Crystal & Space group & Case & Theory & Remark & Result \\
\hline
gas-phase oxidative addition Ir(C2H4)Cp + NH3 → IrH(C2H4)(NH2)Cp & - & - & ωB97X-D3(BJ) & - & molar reaction entropy Δ$_{r}$S at T = 298 K and p = 1 bar -156.9 J/(mol K); vibrational zero-point term in Δ$_{r}$H 9.3 kJ/mol \\
clean ruthenium (0001) surface & - & tetrakis(dimethylamido)hafnium adsorbed on a full inhibitor layer of butanal (bound by butanal → C4H7O* + ½ H2; 3.8 per nm²), slab cell with a surface area of 1.57 nm² & r²SCAN+rVV10 & not checked against measurements & molecular ΔE$_{ads}$ (negative for binding) -0.76 eV \\
amorphous HfO$_{2}$ film with Ti$_{3}$AlC(001) top and bottom electrodes & - & C atom (bonded to 5 Ti at 2.06 to 2.10 Å and 1 Al at 2.07 Å; bonded to the added Al; 1.9 Å into the electrode from the electrode's outer plane) at Al on Ti's site (in the electrode's outer plane) in a stack & r²SCAN ΔSCF & atoms' shifts narrowly missed their lab check; one small model of the interface; the stack's own moments are left out & C 1s BE (vs. E$_{F}$, calibrated to one measured line) 282.16 eV; C 1s BE shift vs. the mean BE inside the defect-free electrode 0.07 eV \\
the aqueous conversion of [Co(C6H5O3)(H2O)4]⁺ (octahedral, quartet, ligand bound by 1 carbonyl O and 1 phenolic O) to [Co(C6H5O3)(H2O)3]⁺ (trigonal bipyramidal, quartet, ligand bound by 1 carbonyl O and 1 phenolic O) & - & balanced by liquid water; ligand, in any protonation state: maltolate & ωB97M-V/SMD//B3LYP-D4 with no outer waters & not checked against measurements & standard ΔG at 25 °C 11.5 kJ/mol \\
cuprite (Cu$_{2}$O) & - & ($\mathrm{H_{i}}$ + $\mathrm{H_{i}}$) complex, charge 0, C1 symmetry, local vibrational mode: the highest of 6 found about its light atoms, mainly a stretch of O-H & HSE06 at r²SCAN's lattice & the structure may be metastable in r2SCAN; the defect has a further local mode, which wasn't calculated & harmonic wavenumber 3579 cm^-1 \\
reconstructed fluorinated wurtzite ZnO(10$\bar{1}$0) surface bearing F, after replacement of 4.5 O atoms per nm² with 2 F each & - & A = 1.34 nm² per surface cell & r²SCAN+rVV10 & a rebuilt layer, which a real surface needn't reach & modification-induced vacuum level shift, measured against the potential deep inside the slab -0.16 eV \\
a C dangling bond (backed by three C, a C on a Si site of the top layer) near the interface of SiO2 on the polar faces of 4H-SiC (model 4) & - & 0.9 Å into the 4H-SiC from interface 1, the Si face, (0001), of 4H-SiC against SiO2, total charge 0, reaction: C• + H2O → C-OH + H & r²SCAN + transition-state theory with a kT/h prefactor & one path at one site in one model; not checked against measurements & decadic logarithm of the forward rate constant in 1/s, corrected for zero-point energy, at 125 °C -12.6; decadic logarithm of the forward rate constant in 1/s, corrected for zero-point energy, at 400 °C -1.9; log10 of the reverse-reaction rate per second with zero-point vibrational energy correction, 125 °C 3.8; log10 of the reverse-reaction rate per second with zero-point vibrational energy correction, 400 °C 7.8 \\
TaSi$_{2}$ & No. 180 & point defect $\mathrm{Na_{Si}}$ & r2SCAN meta-GGA & - & Bader charge on Na 0.72 e; magnetic moment on the Na atom 0.0 Bohr magnetons; relaxation volume 8.1 Å3; minimum Na-Si distance 2.62 Å; minimum Na-Ta distance 2.72 Å \\